Calculated properties

orthorhombic antimony selenide [#62]
functional: r²SCAN+rVV10
formation energy from the elements: -0.29 eV per atom
expt.: formation enthalpy -127.7 kJ/mol (298 K)

manganese orthotellurate [#148]
functional: r²SCANh
formation energy from the elements: -1.77 eV per atom

Co5MgY12 [#71]
functional: r2SCAN
formation energy from the elements: -0.07 eV per atom

Sc2PdAg [P4/mmm]
functional: r2SCAN
formation energy from the elements: -0.58 eV per atom

MgPtSi [Pnma]
functional: r2SCAN
formation energy from the elements: -0.77 eV per atom

ordered Hf0.75Zr0.25O2 [#115]
functional: r2SCAN
formation energy from the elements: -3.75 eV per atom

BaGa2I6 [#146]
functional: r²SCAN+rVV10
formation energy from the elements: -1.03 eV per atom

lithium zinc germanate [#7]
functional: HSE06
formation energy from the elements: -1.95 eV per atom

Cu16HgCd7Si8S32 [Cm]
functional: HSE06
formation energy from the elements: -0.64 eV per atom

PdRuZr4 [#123]
functional: r2SCAN
formation energy from the elements: -0.46 eV per atom

Hg3Mg8Se12Sr [#1]
functional: HSEsol
formation energy from the elements: -1.16 eV per atom

calcite calcium carbonate [#167]
functional: r2SCAN
formation energy from the elements: -2.43 eV per atom
expt.: formation enthalpy -1207.6 kJ/mol (298 K)

BBaS3 [#14]
functional: r²SCAN+rVV10
formation energy from the elements: -1.25 eV per atom

TcU2 [#69]
functional: r²SCAN+rVV10
formation energy from the elements: -0.10 eV per atom

nickel aluminate spinel
functional: r2SCAN
formation energy from the elements: -2.64 eV per atom
expt.: formation enthalpy -1915.9 kJ/mol (298 K)

TaPd9Ga2 [P4/mmm]
functional: r2SCAN
formation energy from the elements: -0.51 eV per atom

MnTe2Zn [#160]
functional: r²SCAN+rVV10
formation energy from the elements: -0.53 eV per atom

Al4CdSb4Te [#160]
functional: r2SCAN
formation energy from the elements: -0.32 eV per atom

Mn5Si [C2/m]
functional: r2SCAN
formation energy from the elements: -0.13 eV per atom

tribarium tungstate [#225]
functional: r2SCAN
formation energy from the elements: -2.84 eV per atom

Cs6GaSb3 [#11]
functional: HSE06
formation energy from the elements: -0.49 eV per atom

praseodymium zirconate [#227]
functional: HSE06
formation energy from the elements: -3.58 eV per atom

C64O64Ru15Sn [#12]
functional: r²SCAN+rVV10
formation energy from the elements: -0.66 eV per atom

Ba3La8BiF32 [P1]
functional: PBE0
formation energy from the elements: -4.12 eV per atom

TlInS2-III [P63/mmc]
functional: r²SCAN+rVV10
formation energy from the elements: -0.55 eV per atom

NbSnTi2 [#63]
functional: r2SCAN
formation energy from the elements: -0.36 eV per atom

pyrochlore Lu2Mn2O7
functional: r2SCAN
formation energy from the elements: -2.93 eV per atom

potassium oxalate [#14]
functional: r²SCAN+rVV10
formation energy from the elements: -1.72 eV per atom
expt.: K2C2O4 (phase not stated): formation enthalpy -1346 kJ/mol (298 K)

Y5Ir2In4 [Pbam]
functional: r2SCAN
formation energy from the elements: -0.79 eV per atom

Nb2Te6Zr [#162]
functional: rev-vdW-DF2
formation energy from the elements: -0.56 eV per atom

KMgP [#129]
functional: HSE06+D3
formation energy from the elements: -0.81 eV per atom

Cs8Mg3Sn(SeO4)8·24H2O [#2]
functional: r2SCAN
formation energy from the elements: -1.24 eV per atom